Calculated properties

Compound & Space group & System & Method & Remark & Result \\
\hline
In7Te10 & R32 & Al substituting for Te (site 3 of 5), 1 in 20 & r2SCAN meta-GGA & - & unit-cell edge length a 15.35 Å; unit-cell parameter c 19.08 Å; average distance from the dopant site to its 2 nearest neighbors 2.673 Å; volume change per atom 0.498 % \\
TiInK2Cl6 & R-3, rhombohedral & - & DFT (PBEsol) & - & bulk modulus B 19 GPa \\
AlPtLa & Pnma, orthorhombic & (001) slab, film 7.8 angstroms in thickness & DFT (PBEsol) & - & average distance from each atom to its closest neighbor 2.647 Å; slab thickness d between the centres of the outermost atoms 6.939 Å; smallest interatomic separation 2.535 Å \\
stibnite (diantimony trisulfide) & - & substitutional Hf impurity at the Sb site (Hf_Sb) (3-fold site), 1 of 16 replaced & r²SCAN+D3(BJ) & - & unit-cell edge length a 11.19 Å; b 3.919 Å; unit-cell parameter c 10.88 Å; average distance from the dopant site to its 3 nearest neighbors 2.593 Å; volume change per atom -2.944 % \\
Sc3In2Al2N7 & R-3m & Zn substituting for In, 25% Zn & DFT (PBEsol) & - & net spin magnetization integrated over the cell 0.926 μ_B; max. atomic spin moment m_s 0.300 μ_B \\
WMoSb3 & Cm, monoclinic & - & PET-MAD-S 1.6 (machine-learned potential) & - & volume 21 Å3/atom \\
HfZr4Se7Te3 & P3m1 & neutral Hf-on-Zr antisite (site 2 of 4), 45-atom cell, from the pure elements & r²SCAN+D3(BJ) & - & defect formation energy 0.2 eV \\
Al10Cu4Ru & I4/mmm, tetragonal & substitutional Cd impurity at the Al site (Cd_Al) (site 1 of 3), 1 of 20 replaced & vdW-DF2 & doubtful: it includes the strain energy of another functional's geometry & energy of substitution 1.0 eV \\
Sn2TeS6 & P-31m, trigonal & - & rVV10 & - & bulk modulus B 34 GPa \\
Al8Ir2Ge & C2/m, monoclinic & (010) slab, film 14.2 angstroms in thickness & DFT (PBEsol) & - & surface energy γ 1.4 J m-2 \\
UPTe & I4/mmm, tetragonal & neutral Te on the P site (Te_P), supercell of 30 atoms & HSE06 hybrid DFT & - & density of states within about 0.4 eV of the Fermi energy 0.222 states/eV per atom; near-E_F spin polarization 3.02 %; net spin magnetization integrated over the cell 20.09 μ_B; max. atomic spin moment m_s 1.873 μ_B \\
Cr3W2V & P4/mmm, tetragonal & - & HISS & - & computed E_gap 0.0 eV \\
LaSrO4 & Cm, monoclinic & (010) slab, film 4.1 angstroms in thickness & r²SCAN+D3(BJ)-ATM & - & surface energy γ 0.9 J m-2 \\
TlPbRbBr6 & P312, trigonal & (11-20) slab, film 11.3 angstroms in thickness & PBEsol+D3(BJ) & - & electron affinity χ 5.0 eV \\
Ti3Hf2CN4 & I4mm, tetragonal & (110) slab, film 6.5 angstroms in thickness & HSE06 hybrid DFT & - & computed E_gap 0.0 eV \\
Pd2Co8Ni & C2/m & - & DFT (PBEsol) & - & density of states within about 0.4 eV of the Fermi energy 1.046 states/eV per atom; near-E_F spin polarization -64.83 %; max. atomic spin moment m_s 1.772 μ_B \\